HSE06-D3(BJ)//r2SCAN+rVV10 gives the etch step (*CH2)SiF(CH3)2 + HF(g) → *CH3 + SiF2(CH3)2(g) (HF breaking the last Si-C back bond) on SiO$_{2}$(101) surface in the α-cristobalite phase with a silanol number of 4.9 OH/nm² (single silanols) (computational cell spanning 1.63 nm² in the surface plane) a lowest unoccupied level of the slab (after the step, with any gaseous product gone, relative to vacuum) of -1.27 eV.